Simulation summary

Calculations on Sc3InAl3N7 in I4mm (+4.5% shear strain between [110] and [001]) with GGA-PBEsol yield a computed electronic band gap of 0.2 eV.

With mBJ, we obtain for Na2CaNI in P4/mmm (+3% uniaxial strain along [100]) a computed electronic band gap of 1.3 eV.

Calculations on Pb2Si3C4Ge in P3m1 with revPBE yield a computed electronic band gap of 0.0 eV.

With LDA, we obtain for NbTa2N3 in R32, no. 155 (biaxially strained by +1.6% in the (10-10) plane) a computed electronic band gap of 0.0 eV.